Simulation summary

* the reaction SiH(CH3)3* → Si(CH3)3* + H* on Ru(0001) precovered with 11.8 Si per nm², 1.02 nm² cell: harmonic transition-state theory on optB88-vdW//rev-vdW-DF2 (remark: the same calculation in rev-vdW-DF2 missed its lab check on clean surfaces' barriers; the surface itself rearranges; the layer rearranges into a lower form than its reference; counts from the reactant's rearranged layer; may be too fast, as any rise to the separated fragments isn't counted) base-10 logarithm of the forward reaction rate constant in s⁻¹ at 200 °C 8.6, base-10 logarithm of the forward reaction rate constant in s⁻¹ at 300 °C 9.2, base-10 logarithm of the forward reaction rate constant in s⁻¹ at 400 °C 9.5
* the reaction SiH2F* → SiHF* + H* on Mo(111): harmonic transition-state theory on RPBE//rev-vdW-DF2 base-10 logarithm of the forward reaction rate constant in s⁻¹ at 200 °C 10.3, base-10 logarithm of the forward reaction rate constant in s⁻¹ at 300 °C 10.9, base-10 logarithm of the forward reaction rate constant in s⁻¹ at 400 °C 11.2, log10 of the reverse rate coefficient in s⁻¹ per surface site at 300 °C, for unit coverages of the reacting species 8.8